formula, space group, functional, bandgap calculated with spin–orbit coupling (SOC) [eV]
Pt₇ZnSi₂, I4/mmm, r2SCAN, 0.00
La₂Au₅Al₈Si₂, Cmmm, r2SCAN, 0.00
Y₄SiTe₂S, P2/m, HSE06, 0.00
HfAu4, I4/m, r2SCAN, 0.00
Zr₄AuZn₅, C2/m, r2SCAN, 0.00
CaBi2Cu2O4Te2, I4/mmm, HSE06, 0.00
Ba₄CaZr₅O₁₅, Cmmm, HSE06, 4.67
Sc4MgPt5, P4/mmm, r2SCAN, 0.00
BaMg₆Sn₄, P-6m2, r2SCAN, 0.00
CaYAu₂, P4/mmm, r2SCAN, 0.00
TaNi₄B₂, Cmmm, r2SCAN, 0.00
Sc5IrBi2, Pnma, r2SCAN, 0.00
YInSn, P3m1, HSE06, 0.00
InSnSe, P-3m1, HSE06, 0.00
Sr₃Pd₆Bi₂Sb, P-3m1, r2SCAN, 0.00
MnNi₁₅Sb₄, P4/mmm, r2SCAN, 0.00
Ca₂Ni₄IrSb₃, P-4m2, r2SCAN, 0.00
Th₂C₂Se, C2/c, HSE06, 0.00
La₂Sn, Pnma, r2SCAN, 0.00
Ta₂Nb₅V, I4/mmm, r2SCAN, 0.00
HfTi₁₂Sn₃, Pmmm, r2SCAN, 0.00
NiSi₆₄, R-3m, HSE06, 0.89
HgIn₄Te₃, Pmn2₁, HSE06, 0.00
Ba₄Au₃Br, Cmmm, r2SCAN, 0.00